Simulation summary

crystal, symmetry, system, theory, remark, result
Ag₂HfS₃, "Cmce, No. 64", -, evGW0, -, computed E_gap 2.12 eV
Sb₂OS₂(001) slab, "P4/nmm, No. 129", -, r²SCAN+D4, -, ionization potential (IP) 4.56 eV
K₂CoO₄, "Pnma, No. 62", -, r2SCAN, -, formation energy from the elements -1.20 eV per atom
Ba₂ErO₃Cl(001) slab, "P4/nmm, No. 129", -, r2SCAN, -, specific surface energy 0.17 J m⁻²
BaAu(101) slab, "Pnma, No. 62", -, r2SCAN, -, specific surface energy 0.50 J m⁻²
ScSbTe₃, "P2₁/m, No. 11", neutral Vac_Sb, r²SCAN+rVV10, unsure, net moment change per monovacancy (ΔM_vac) 0.00 μ_B
PrIrBr, "P-3m1, No. 164", orbitals: Br Ir Pr, r²SCAN+rVV10, -, proportion of bromine p states in the Fermi-level density of states of the isolated monolayer 5 %; Ir s fraction of N(E_F) for the isolated layer 0.00 %; Ir d-orbital character of the states at E_F in the freestanding monolayer 64 %; Pr s fraction of N(E_F) for the isolated layer 7 %; Pr d-orbital character of the states at E_F in the freestanding monolayer 20 %
Cu₂CdGeTeSe₃(010) slab, "Cm, No. 8", -, RPBE, "on (010), next to Cu", dissociative adsorption barrier of gas-phase H₂ (RPBE) 1.01 eV; E_TS for H₂ dissociation in RPBE 1.01 eV
CuTaO₃, "C2/m, No. 12", temperature: 1600, "PET-MAD, by classical dynamics", -, mean α_L (300–1600 K) from uMLIP molecular dynamics 3.5 ×10⁻⁶ K⁻¹
HfIrGe, "Pnma, No. 62", -, r2SCAN, -, "α_V/3 at 300 K (r2SCAN, full QHA) 9.5 ×10⁻⁶ K⁻¹; proportion of the positive part of the thermal expansion coefficient α at 300 K cancelled by phonons with Grüneisen parameter γ < 0, from the r2SCAN functional 0.00 %"
BaSrCaSeO6, F-43m, -, r2SCAN, -, atomic volume 13.3 Å^3/atom
Pb₈Sn₇WTe₁₆, "Cm, No. 8", -, r²SCAN+rVV10, -, G-modulus 20 GPa; Young's modulus of elasticity 52 GPa
LiRh₂Bi, "Fm-3m, No. 225", -, r2SCAN, -, atomic volume 15.6 Å^3/atom
rock-salt MgS, "Fm-3m, No. 225", -, HSE06, -, computed smallest direct gap 4.89 eV
hexagonal Y₂O₂S(01-11) slab, -, -, r2SCAN, -, specific surface energy 0.81 J m⁻²
antiperovskite Ti₃AlN, -, -, r2SCAN, -, B_0 174 GPa
M'-YTaO4, P2/c, Hf on Ta's site, "r²SCAN, against HSE06's band edges", -, E_A − E_V 1.19 eV; deepest defect level measured from the nearest band edge 1.19 eV
Li₆Be₃(BO₃)₄, "P-1, No. 2", -, HSE06, -, computed smallest direct gap 7.64 eV
ErCu₄Ag(210) slab, "F-43m, No. 216", -, r²SCAN+rVV10, -, specific surface energy 1.95 J m⁻²
Sc₅Ge₃N(0001) slab, "P6₃/mcm, No. 193", -, r2SCAN, -, WF 2.98 eV
10H-ZnS(21-30) slab, "P6₃mc, No. 186", -, r2SCAN, -, specific surface energy 0.63 J m⁻²
SrBe(PO₄)F, "Cc, No. 9", -, HSE06, -, computed smallest direct gap 8.25 eV
Ta₂Co₃Si(11-22) slab, "P6₃/mmc, No. 194", -, r2SCAN, -, specific surface energy 2.77 J m⁻²
Ga2SbP, I-42d, -, r2SCAN, -, ρ_calc 5.03 g/cm3; decomposition energy ΔE_d (compound minus competing phases) 37 meV per atom; cohesion energy 3.25 eV per atom